DFT results

When WIr3O8 [No. 148] ((0001) plane strained biaxially by -1.2%) is calculated with PET-OMAD-S (machine-learned potential), the ΔE vs. the undeformed cell is 3.437 meV atom⁻¹ and the mean in-plane stress σ_∥ (positive = tensile) is -5.239 GPa.

We ran PET-OMat-S (machine-learned potential) on ordered In0.75Al0.25N [No. 6] ((100) plane strained biaxially by -1.5%) and found that its ΔE vs. the undeformed cell is 5.857 meV atom⁻¹ and its mean in-plane stress σ_∥ (positive = tensile) is -4.345 GPa.

We ran PET-OMat-S (machine-learned potential) on γ-iron orthosilicate ((001) plane strained biaxially by +3%) and found that its ΔE vs. the undeformed cell is 8.201 meV atom⁻¹ and its mean in-plane stress σ_∥ (positive = tensile) is 4.376 GPa.

When LuGaO3 [No. 194] ((11-20) plane strained biaxially by -2.4%) is calculated with PET-MAD-S 1.6 (machine-learned potential), the ΔE vs. the undeformed cell is 11.97 meV atom⁻¹ and the mean in-plane stress σ_∥ (positive = tensile) is -6.660 GPa.

We ran MACE-MPA-0 (machine-learned potential) on ordered W0.5Mo0.5Ru3 [No. 187] ((11-20) plane strained biaxially by -1.5%) and found that its ΔE vs. the undeformed cell is 13.53 meV atom⁻¹ and its mean in-plane stress σ_∥ (positive = tensile) is -10.14 GPa.

We ran MACE-MPA-0 (machine-learned potential) on HfZrTiN3 [P3m1] (-1.6% biaxial strain in the (0001) plane) and found that its ΔE vs. the undeformed cell is 8.117 meV atom⁻¹ and its mean in-plane stress σ_∥ (positive = tensile) is -7.356 GPa.

When orthorhombic zinc germanium nitride [No. 33] ((001) plane strained biaxially by +1.2%) is calculated with DFT (PBE), the ΔE vs. the undeformed cell is 3.629 meV atom⁻¹ and the mean in-plane stress σ_∥ (positive = tensile) is 4.205 GPa.

We ran MACE-MPA-0 (machine-learned potential) on Pt4GeSi3 [Pm] (-0.5% uniaxial strain along [010]) and found that its ΔE vs. the undeformed cell is 0.155 meV atom⁻¹ and its uniaxial stress (+ tensile, − compressive) is -0.630 GPa.

We ran DFT (PBEsol) on orthorhombic perovskite barium titanate ((100) plane strained biaxially by +1%) and found that its ΔE vs. the undeformed cell is 1.114 meV atom⁻¹ and its mean in-plane stress σ_∥ (positive = tensile) is 1.583 GPa.

We ran MACE-MPA-0 (machine-learned potential) on CrB-type yttrium monosilicide (+2.4% (100) biaxial strain, out-of-plane dimension fixed) and found that its ΔE vs. the undeformed cell is 13.72 meV atom⁻¹ and its mean in-plane stress σ_∥ (positive = tensile) is 4.061 GPa.

We ran DFT (PBE) on CdHgZnSe3 [No. 44] (uniaxially strained by -2.25% along [100], zero transverse strain) and found that its ΔE vs. the undeformed cell is 3.516 meV atom⁻¹ and its uniaxial stress (+ tensile, − compressive) is -1.727 GPa.

When LaYO3 [P3m1] (-3.6% biaxial strain in the (11-20) plane, other dimensions held) is calculated with CHGNet 0.3.0+D3(BJ) (machine-learned potential), the ΔE vs. the undeformed cell is 35.62 meV atom⁻¹ and the mean in-plane stress σ_∥ (positive = tensile) is -11.12 GPa.

When a sheet of ZrTiSe4 (-0.8% biaxial strain in its plane) is calculated with GFN1-xTB (tight binding), the ΔE vs. the undeformed cell is 0.828 meV atom⁻¹ and the mean in-plane stress (σ_xx + σ_yy)/2 (negative in compression) is -0.362 N/m.

We ran SevenNet-l3i5 (machine-learned potential) on TiCo2Al [No. 123] ((001) plane strained biaxially by +2%) and found that its ΔE vs. the undeformed cell is 4.756 meV atom⁻¹ and its mean in-plane stress σ_∥ (positive = tensile) is 3.117 GPa.

When C40 tungsten disilicide ((10-10) plane strained biaxially by +1.5%) is calculated with r2SCAN meta-GGA, the ΔE vs. the undeformed cell is 9.832 meV atom⁻¹ and the mean in-plane stress σ_∥ (positive = tensile) is 7.722 GPa.

When Ru9Pt [No. 187] ((10-10) plane strained biaxially by -1.5%) is calculated with GFN1-xTB (tight binding), the ΔE vs. the undeformed cell is 7.622 meV atom⁻¹ and the mean in-plane stress σ_∥ (positive = tensile) is -6.006 GPa.